Computed values

- Ga2Mg3N8P2Zn (P1, No. 1): DFT (r2SCAN) harmonic mean of the directional hole effective masses 1.336 m_e
- alpha-GeSe (Pnma), -0.75% uniaxial strain along [010]: DFT-LDA harmonic mean of the directional hole effective masses 1.155 m_e
- MgHgZnTe3 (Imm2): TPSS harmonic mean of the directional hole effective masses 0.208 m_e
- Cu2ZnTiS4 (I-4): AM05 (remark: doubtful) harmonic mean of the directional hole effective masses 1.115 m_e